Calculations on ZnPS3 (R-3) with DFT-LDA yield a calculated direct gap Eg,dir of 2.354 eV.
Calculations on a freestanding sheet of GaBNP (C2/m) (1L) with r2SCAN+D3(BJ)-ATM yield a cleavage energy Ecl of 0.4 J m⁻².
Calculations on a neutral Vac_Al center in Ga3AlAsSb3 (P1) (32-atom cell, chemical potentials of the pure elements) with HSE06 hybrid DFT (remark: doubtful: it includes the strain energy of another functional's geometry) yield a formation energy of 3.0 eV.
Calculations on a Sr_Ba center in Ba2Au3SnSb4 (C222) (1/6 substitution) with r2SCAN+rVV10 yield a density of states within about 0.4 eV of the Fermi energy of 0.304 states/eV per atom.
Calculations on a neutral Te_Tl center in TlAsTe2 (R3m) (28-atom cell, chemical potentials of the pure elements) with TM (remark: doubtful: it includes the strain energy of another functional's geometry) yield a formation energy of 0.8 eV.
Calculations on the (0 1 0) facet of ZrNi5B2 (Immm) (d_slab = 15.2 Å) with r2SCAN meta-GGA yield an avg. NN distance rNN of 2.100 Å, a film thickness measured between the outermost atomic centers of 14.33 Å and a shortest interatomic distance of 2.012 Å.
With r2SCAN meta-GGA, we obtain for a neutral Vac_Al center (site 1 of 2) in Sc4AgAl3 (Pmmm) (32 atoms per supercell) a density of states within about 0.4 eV of the Fermi energy of 0.681 states/eV per atom.
With rVV10, we obtain for a sheet of Mn2CoO6 (P-31m) (1 layer) a cleavage energy Ecl of 0.6 J m⁻².